Calculated properties

transition-state theory on PBEsol with r²SCAN+rVV10's prefactor gives a single Ru adatom at a close-packed step on the Au(100) surface (remark: the same calculation in r2SCAN+rVV10 missed its lab check on barriers; the adatom is metastable, as it's lower once it enters or rearranges the surface) a rate per path of hopping along the step's foot (25 °C) of 6.8 s⁻¹, a rate per path of hopping along the step's foot (100 °C) of 1600 s⁻¹, a rate per path of hopping along the step's foot (250 °C) of 820000 s⁻¹ and a rate per path of hopping along the step's foot (400 °C) of 2.6e+07 s⁻¹.
transition-state theory on RPBE with r²SCAN+rVV10's prefactor predicts that a single Zr adatom at a close-packed step on the Cu(100) surface (remark: the same calculation in r2SCAN+rVV10 missed its lab check on barriers; the adatom is metastable, as it's lower once it enters or rearranges the surface) has a rate per path of hopping along the step's foot (25 °C) of 5.6e+07 s⁻¹, a rate per path of hopping along the step's foot (100 °C) of 4.8e+08 s⁻¹, a rate per path of hopping along the step's foot (250 °C) of 5.7e+09 s⁻¹ and a rate per path of hopping along the step's foot (400 °C) of 2.2e+10 s⁻¹.
transition-state theory on RPBE with PBEsol's prefactor predicts that a single In adatom at a close-packed step on the Ta(110) surface (remark: the same calculation in r2SCAN+rVV10 missed its lab check on barriers) has a rate per path of hopping along the step's foot (25 °C) of 1.6e+09 s⁻¹, a rate per path of hopping along the step's foot (100 °C) of 6.4e+09 s⁻¹, a rate per path of hopping along the step's foot (250 °C) of 3.2e+10 s⁻¹ and a rate per path of hopping along the step's foot (400 °C) of 7.7e+10 s⁻¹.
transition-state theory on PBEsol gives a single Ir adatom at a close-packed step on the V(110) surface (remark: the same calculation in r2SCAN+rVV10 missed its lab check on barriers) a rate per path of hopping along the step's foot (25 °C) of 20000 s⁻¹, a rate per path of hopping along the step's foot (100 °C) of 780000 s⁻¹, a rate per path of hopping along the step's foot (250 °C) of 5.3e+07 s⁻¹ and a rate per path of hopping along the step's foot (400 °C) of 5.4e+08 s⁻¹.
transition-state theory on r²SCAN+rVV10 predicts that a single zirconium adatom at an A-type step, with its square microfacet, on Ir(111) (remark: this method missed its lab check on barriers) has a rate per path of hopping along the step's foot (25 °C) of 290 s⁻¹, a rate per path of hopping along the step's foot (100 °C) of 31000 s⁻¹, a rate per path of hopping along the step's foot (250 °C) of 6.1e+06 s⁻¹ and a rate per path of hopping along the step's foot (400 °C) of 1.2e+08 s⁻¹.
transition-state theory on PBEsol with r²SCAN+rVV10's prefactor gives one Cu adatom at the triangular-microfaceted B step of the Re(0001) surface (remark: the same calculation in r2SCAN+rVV10 missed its lab check on barriers) a rate per path of hopping along the step's foot (25 °C) of 44000 s⁻¹, a rate per path of hopping along the step's foot (100 °C) of 1.5e+06 s⁻¹, a rate per path of hopping along the step's foot (250 °C) of 8e+07 s⁻¹ and a rate per path of hopping along the step's foot (400 °C) of 7.4e+08 s⁻¹.
transition-state theory on r²SCAN+rVV10 with PBEsol's prefactor predicts that a single Cr adatom at an A step (with a square microfacet) of Rh(111) (remark: this method missed its lab check on barriers; the slab's magnetism may be an artefact) has a rate per path of hopping along the step's foot (25 °C) of 560000 s⁻¹, a rate per path of hopping along the step's foot (100 °C) of 1.4e+07 s⁻¹, a rate per path of hopping along the step's foot (250 °C) of 5.7e+08 s⁻¹ and a rate per path of hopping along the step's foot (400 °C) of 4.4e+09 s⁻¹.
transition-state theory on RPBE with PBEsol's prefactor gives a single cobalt adatom at an A-type step, with its square microfacet, on Ru(0001) (remark: the same calculation in r2SCAN+rVV10 missed its lab check on barriers) a rate per path of hopping along the step's foot (25 °C) of 0.95 s⁻¹, a rate per path of hopping along the step's foot (100 °C) of 370 s⁻¹, a rate per path of hopping along the step's foot (250 °C) of 340000 s⁻¹ and a rate per path of hopping along the step's foot (400 °C) of 1.5e+07 s⁻¹.